Computed values

Ti$_{6}$CrIr$_{5}$ in Cmmm by r2SCAN meta-GGA -> magnetization M 0.00 μB per atom
K$_{2}$Ce$_{3}$S$_{6}$ in C2/m by r2SCAN+rVV10 -> magnetization M 0.18 μB per atom